With DFT-HSE06, we obtain for Be2PoTe (R3m) a calculated least direct gap of 3.05 eV.

Calculations on F/Si(111) at +1% strain with LDA yield a grafting energy of -0.849 eV per site and an ionisation potential of 6.59 eV.

Calculations on LaLuSe3 (Cmcm) with DFT-HSE06 yield a calculated least direct gap of 1.68 eV.

Calculations on PbAuSe3 (I4/mcm, #140) with r²SCAN+rVV10 yield an energy of formation of -0.20 eV/atom.